DFT results

* MgRhCuAu (Pmmm, orthorhombic): DFT (r2SCAN) formation energy -0.31 eV/atom
* AgNiRhF$_6$ (P4$_2$nm, tetragonal): r2SCAN+U formation energy -1.78 eV/atom
* MgRuGa (I4mm, tetragonal): DFT (r2SCAN) formation energy -0.26 eV/atom
* K3SbBr2F6 (C2/m): DFT (r2SCAN) formation energy -2.45 eV/atom
* Sc$_4$Rh$_2$PtSn (R-3m, rhombohedral): DFT (r2SCAN) formation energy -0.96 eV/atom
* Rb$_2$HgZn$_3$F$_{12}$ (P2$_1$/m, monoclinic): DFT (r2SCAN) formation energy -2.29 eV/atom
* Co2MoSi (P4/mmm): DFT (r2SCAN) formation energy -0.21 eV/atom
* KCrHfS$_4$ (Pm, monoclinic): DFT (r2SCAN) formation energy -1.55 eV/atom
* La$_4$Ni$_3$C$_5$ (C2/m, monoclinic): DFT (r2SCAN) formation energy -0.32 eV/atom
* Na4NdHo3Te8 (R-3m): r2SCAN+rVV10 formation energy -1.56 eV/atom
* RuIr$_3$Ga$_4$ (Pmmm, orthorhombic): DFT (r2SCAN) formation energy -0.47 eV/atom
* CaIrPdSn2 (P4/nmm): DFT (r2SCAN) formation energy -0.61 eV/atom
* PdRh2Te6 (C2/m): r2SCAN+rVV10 formation energy -0.41 eV/atom
* Sc$_6$CoSb$_2$ (P-62m, hexagonal): DFT (r2SCAN) formation energy -0.66 eV/atom
* Nb$_2$Au (I4/mmm, tetragonal): DFT (r2SCAN) formation energy -0.14 eV/atom
* Ti$_3$Co$_2$ (P4/mmm, tetragonal): DFT (r2SCAN) formation energy -0.31 eV/atom